First-principles data

SCAN gives Ca2BiI (space group P3m1) a formation energy of -1.31 eV per atom.

DFT (LDA) gives PtTeO (space group P4/mmm) (remark: doubtful: it includes the strain energy of another functional's geometry) a formation energy of -0.12 eV per atom.

SevenNet-0 (machine-learned potential) predicts that CrRu2ZnN (space group P4/mmm) has a formation energy of -0.12 eV per atom.

DFT-PBEsol predicts that Cu3VS4 (space group I-42m) has a formation energy of -0.52 eV per atom.

DFT-r2SCAN predicts that PdPt2Ni8 (space group C2/m) has a formation energy of -0.04 eV per atom.

DFT-PBEsol gives WPdTe3Se (space group P3m1) a formation energy of -0.05 eV per atom.

RPA@PBEsol gives L12-ordered CoPt3 (remark: doubtful: it includes the strain energy of another functional's geometry) a formation energy of -0.13 eV per atom.

DFT-r2SCAN predicts that L12 niobium trialuminide has a formation energy of -0.32 eV per atom. Experimentally, NbAl3 (I4/mmm) has a formation enthalpy of -28.4 kcal/mol (298 K).

DFT-HSE06 predicts that Ga2Ge3S3Te3 (space group R3m) (remark: doubtful: it includes the strain energy of another functional's geometry) has a formation energy of -0.18 eV per atom.

SevenNet-l3i5 (machine-learned potential) gives HfTiBr6 (space group Fm-3m) (remark: not the ground state) a formation energy of -1.26 eV per atom.

MS1 predicts that LiNdSe2 (space group R-3m) has a formation energy of -1.78 eV per atom.

PET-MAD-S 1.6 (machine-learned potential) gives C13H6Te12 (space group P-1) (remark: doubtful: it includes the strain energy of another functional's geometry) a formation energy of 0.54 eV per atom.

optPBE-vdW predicts that RhPd (space group I4_1/amd) has a formation energy of 0.09 eV per atom.

PET-MAD-S 1.6 (machine-learned potential) predicts that Pb2Hg2SSe3 (space group P3m1) has a formation energy of -0.33 eV per atom.

DFT-PBEsol predicts that Ni2Ti3Cu3Al2 (space group Pm) (remark: doubtful: it relaxed to a cell whose proportions differ from the given one's by over 8%) has a formation energy of -0.22 eV per atom.

DFT-r2SCAN gives Ag2SnSiTe4 (space group P1) (remark: doubtful: it includes the strain energy of another functional's geometry) a formation energy of -0.04 eV per atom.

DFT-r2SCAN predicts that PbCd2HgSe4 (space group Aem2) has a formation energy of -0.52 eV per atom.

optB88-vdW gives Ca3MgSi6 (space group Pm) (remark: doubtful: it includes the strain energy of another functional's geometry) a formation energy of -0.14 eV per atom.

PET-OMAD-S (machine-learned potential) gives Ge4Si7C (space group Pm) a formation energy of 0.15 eV per atom.

DFT-PBEsol predicts that MnRu2PdCo2 (space group P4mm) (remark: not the ground state) has a formation energy of 0.15 eV per atom.

PET-MAD-S 1.6 (machine-learned potential) predicts that LaTlInYSe4 (space group P2/m) has a formation energy of -1.60 eV per atom.

DFT (LDA) predicts that Pu2InGa (space group P4/mmm) has a formation energy of -0.34 eV per atom.

TPSS predicts that Hf2CrSi6 (space group C222) (remark: doubtful: it includes the strain energy of another functional's geometry) has a formation energy of -0.42 eV per atom.

vdW-DF-cx predicts that HgTiPt6 (space group P4/mmm) (remark: doubtful: it includes the strain energy of another functional's geometry) has a formation energy of -0.57 eV per atom.